{"compound": "InB4O7", "space_group": "Pmn2_1", "system": "calculated at 300 K", "method": "r²SCAN", "lattice thermal conductivity κL of an individual 100 nm crystallite along the a axis [W/(m K)]": 3.2, "lattice thermal conductivity along the b axis within a single 100 nm grain [W/(m K)]": 6.4, "intragranular κ_lat along the c axis (grain size 100 nm) [W/(m K)]": 6.1}
{"compound": "ScAsO3", "space_group": "R3m", "system": "calculated at 600 K", "method": "r²SCAN", "lattice thermal conductivity κL of an individual 100 nm crystallite along the a axis [W/(m K)]": 4.1, "lattice thermal conductivity along the b axis within a single 100 nm grain [W/(m K)]": 4.1, "intragranular κ_lat along the c axis (grain size 100 nm) [W/(m K)]": 2.5}
{"compound": "lanthanum tantalate", "space_group": "P2/c", "system": "calculated at 600 K", "method": "r²SCAN", "lattice thermal conductivity κL of an individual 100 nm crystallite along the a axis [W/(m K)]": 2.8, "lattice thermal conductivity along the b axis within a single 100 nm grain [W/(m K)]": 2.1, "intragranular κ_lat along the c axis (grain size 100 nm) [W/(m K)]": 2.9}
{"compound": "Ba3Te2S", "space_group": "P-3m1", "system": "calculated at 300 K", "method": "r²SCAN+rVV10", "lattice thermal conductivity κL of an individual 100 nm crystallite along the a axis [W/(m K)]": 2.3, "lattice thermal conductivity along the b axis within a single 100 nm grain [W/(m K)]": 2.3, "intragranular κ_lat along the c axis (grain size 100 nm) [W/(m K)]": 2.5}
{"compound": "ordered BaTe0.5Se0.5", "space_group": "R-3m", "system": "calculated at 300 K", "method": "r²SCAN+rVV10", "lattice thermal conductivity κL of an individual 100 nm crystallite along the a axis [W/(m K)]": 4.0, "lattice thermal conductivity along the b axis within a single 100 nm grain [W/(m K)]": 4.0, "intragranular κ_lat along the c axis (grain size 100 nm) [W/(m K)]": 4.3}
{"compound": "CuMgCoF6", "space_group": "C2/c", "system": "calculated at 300 K", "method": "r²SCAN+U", "lattice thermal conductivity κL of an individual 100 nm crystallite along the a axis [W/(m K)]": 3.5, "lattice thermal conductivity along the b axis within a single 100 nm grain [W/(m K)]": 2.9, "intragranular κ_lat along the c axis (grain size 100 nm) [W/(m K)]": 2.3}